DFT results

| crystal | symmetry | system | functional | remark | heat of formation [eV atom⁻¹] |
|---|---|---|---|---|---|
| AlB₄N₄P | Cm, No. 8 | - | DFT (PBEsol) | - | -0.87 |
| Ti2In5 | P4/mbm | - | PET-OMat-S (machine-learned potential) | - | -0.15 |
| LaCuGa3 | I4mm | - | DFT (PBEsol) | - | -0.58 |
| Pb₂Hg₂SeS₃ | P3m1, No. 156 | - | PET-MAD-S 1.6 (machine-learned potential) | - | -0.43 |
| Li₂RaGeTe₃Se | Cm, No. 8 | - | MS0 | doubtful: it includes the strain energy of another functional's geometry | -1.00 |
| Ba₄V₂Se₅S₃ | P1, No. 1 | - | DFT (PBEsol) | - | -1.53 |
| BaRuO₃ (barium ruthenium trioxide) | Imma, No. 74 | - | DFT (PBEsol) | - | -1.90 |
| Au₂Cu₃InSn₆ | R3̄, No. 148 | - | hybrid DFT (HSE06) | doubtful: it includes the strain energy of another functional's geometry | -0.03 |
| GeTiTe3 | R-3 | sheet, 1 layer | HSE06+D3(BJ) | doubtful: it includes the strain energy of another functional's geometry | -0.31 |
| V₂MoFe | Pmma, No. 51 | - | DFT (PBEsol) | - | -0.14 |
| VIr₂Al₈ | Immm, No. 71 | - | DFT (r2SCAN) | - | -0.63 |
| Y3ZnGa2 | P-3m1 | - | MS-B86bl | doubtful: it includes the strain energy of another functional's geometry | -0.57 |